Formula; Symmetry; System; Theory; Remark; Result
Al2O3; R3m; N incorporated on the O sublattice (site 2 of 3), biaxial ε∥ = -2% on (0001), 8.33% N; r2SCAN; -; "total spin magnetic moment of the cell 1 μB; largest single-site spin moment (m_max) 0.267 μB"
Sc2BiO4Cl; P4/mmm; neutral Cl vacancy, 32-atom cell; PBEsol; doubtful; total spin magnetic moment of the cell 1 μB
H2MnO2; C2/m; neutral H interstitial, 30-atom cell; LDA; doubtful; "total spin magnetic moment of the cell 0.003 μB; largest single-site spin moment (m_max) 4.757 μB"
SnGeSi2O8; P1; Al substituting for Si (site 2 of 2), 1 in 4; r2SCAN; -; "total spin magnetic moment of the cell 1 μB; largest single-site spin moment (m_max) 0.339 μB"
InGaAl2Se6; R3; neutral In interstitial, 30-atom cell; LDA; doubtful; "total spin magnetic moment of the cell 0.000 μB; largest single-site spin moment (m_max) 0.000 μB"
Co4Al3Fe; Im-3m; neutral vacant Fe site, 32-atom supercell; PBE; -; "total spin magnetic moment of the cell 12.65 μB; largest single-site spin moment (m_max) 2.654 μB"
Ga3AlO6; R3; N substituting for O (site 1 of 2), 8.33% N; PBE; -; "total spin magnetic moment of the cell 1 μB; largest single-site spin moment (m_max) 0.513 μB"
Cd2ZnS2Se; P3m1; As incorporated on the S sublattice (next to 3 Cd and 1 Zn), x_As = 12.5%; mBJ; doubtful; total spin magnetic moment of the cell 1 μB
K2CdSiSe4; I-4; Bi incorporated on the Cd sublattice, substitution level 1/4; r2SCAN; -; "total spin magnetic moment of the cell 1 μB; largest single-site spin moment (m_max) 0.289 μB"
GeSi15; Cm; neutral vacant Si site (site 12 of 15), 48-atom supercell; WC; doubtful: the moment doesn't fit the electron count, so bands are partly filled on this k-mesh; "total spin magnetic moment of the cell 0.995 μB; largest single-site spin moment (m_max) 0.177 μB"
corundum-type In2O3; -; N incorporated on the O sublattice, x_N = 16.7%; r2SCAN; -; total spin magnetic moment of the cell 1 μB
AgSbBr4; P2/m; neutral Ag self-interstitial, 24-atom supercell; LDA; doubtful; "total spin magnetic moment of the cell 0.370 μB; largest single-site spin moment (m_max) 0.107 μB"
Sc2Se2Te; R3m; neutral vacant Se site (3-fold site), 35-atom simulation cell, -1% equibiaxial strain parallel to (0001); PBEsol0; doubtful; total spin magnetic moment of the cell 0.000 μB
ScZnInO4; R3m; Ga incorporated on the Zn sublattice, substitution level 1/4; PBEsol; doubtful; "total spin magnetic moment of the cell 0.125 μB; largest single-site spin moment (m_max) 0.014 μB"
Mg6S2Se3Te; P3m1; Br incorporated on the Se sublattice (site 1 of 3), substitution level 1/12; PBEsol; doubtful: the moment doesn't fit the electron count, so bands are partly filled on this k-mesh; "total spin magnetic moment of the cell 0.555 μB; largest single-site spin moment (m_max) 0.010 μB"
TiSn2Se6; P-3m1; In substituting for Sn, 1 in 8; PBE+D3(BJ); doubtful; total spin magnetic moment of the cell 0.985 μB